{"formula": "chi-WCo3", "case": "Al incorporated on the Co sublattice, substitution level 1/18", "xc": "MACE-MPA-0 (machine-learned potential)", "substitution energy E_sub [eV]": 0.07}
{"formula": "MnAu4Ag", "sg": "P4/mmm", "case": "Ni substituting for Mn, 1 in 4", "xc": "DFT-PBEsol", "remark": "not the ground state", "substitution energy E_sub [eV]": 0.36}
{"formula": "Sc3Te4", "sg": "Cmmm", "case": "Cl substituting for Te (5-fold site), 1 in 16", "xc": "DFT-r2SCAN", "substitution energy E_sub [eV]": -0.13}
{"formula": "CaY3Pt8", "sg": "P3m1", "case": "Ni incorporated on the Pt sublattice (site 2 of 4), substitution level 1/24", "xc": "DFT-r2SCAN", "substitution energy E_sub [eV]": 0.81}
{"formula": "CaCu2O3", "sg": "Pmmn", "case": "Ag incorporated on the Cu sublattice, substitution level 1/16", "xc": "DFT-HSE06", "remark": "doubtful: the cells may differ in a second way, such as a distortion that only some of them made, so their differences needn't come from the stated change", "substitution energy E_sub [eV]": 0.07}
{"formula": "TiMoCo6", "sg": "P4/mmm", "case": "Al substituting for Co (next to 8 Co, 2 Mo and 2 Ti), 1 in 24", "xc": "DFT-PBEsol", "substitution energy E_sub [eV]": -0.43}
{"formula": "Hf2Fe3Pt", "sg": "P63/mmc", "case": "Ru incorporated on the Fe sublattice, substitution level 1/18", "xc": "MACE-MPA-0 (machine-learned potential)", "substitution energy E_sub [eV]": -0.08}
{"formula": "SrMg2PtSi", "sg": "I4mm", "case": "Au substituting for Pt, 1 in 5", "xc": "DFT-HSE06", "substitution energy E_sub [eV]": 0.66}
{"formula": "Sr2ZrTaO6", "sg": "P-1", "case": "vanadium incorporated on the Ta sublattice, substitution level 1/4", "xc": "DFT-PBEsol", "substitution energy E_sub [eV]": -0.30}
{"formula": "BeHfSi", "sg": "P63/mmc", "case": "Ge incorporated on the Si sublattice, substitution level 1/24", "xc": "SOGGA", "substitution energy E_sub [eV]": 0.33}
{"formula": "Fe6CoPt", "sg": "Pmmm", "case": "Ni incorporated on the Co sublattice, substitution level 1/4", "xc": "MACE-MPA-0 (machine-learned potential)", "substitution energy E_sub [eV]": 0.16}
{"formula": "YRh3B2", "sg": "P6/mmm", "case": "N incorporated on the B sublattice, substitution level 1/12", "xc": "r²SCAN-L", "remark": "doubtful: it includes the strain energy of another functional's geometry", "substitution energy E_sub [eV]": 2.04}
{"formula": "UBi2O6", "sg": "P-3m1", "case": "Sb incorporated on the Bi sublattice, substitution level 1/8", "xc": "DFT-r2SCAN", "remark": "doubtful: it includes the strain energy of another functional's geometry", "substitution energy E_sub [eV]": 0.30}
{"formula": "ZrSn3Se8", "sg": "P2/m", "case": "As incorporated on the Se sublattice (site 1 of 3), substitution level 1/16", "xc": "PET-OMat-S+D3(BJ) (machine-learned potential)", "substitution energy E_sub [eV]": 1.50}
{"formula": "CrB-type YSi", "case": "In incorporated on the Si sublattice, substitution level 1/16", "xc": "DFT-PBEsol", "substitution energy E_sub [eV]": 1.13}
{"formula": "Ti5VC3N3", "sg": "Pm", "case": "O substituting for N (next to 5 Ti and 1 V), 1 in 6", "xc": "DFT-r2SCAN", "substitution energy E_sub [eV]": -2.03}